DFT results

a shorted capacitor of polar (Pca21) Hf0.5Zr0.5O2 (001) between W(110) electrodes, 8 cation planes thick, ordered alloy, bcc W strained to fit the film, abrupt single-domain model, polarization counted from cubic fluorite, with W in place of all the outermost cations and 1 O added for each outermost cation at its top interface, polarized toward the top interface, planes counted from the interface that the polarization points away from by r2SCAN+rVV10 (remark: not checked against measurements) -> local cation–anion polar displacement normal to the interface at cation plane 8 0.37 Å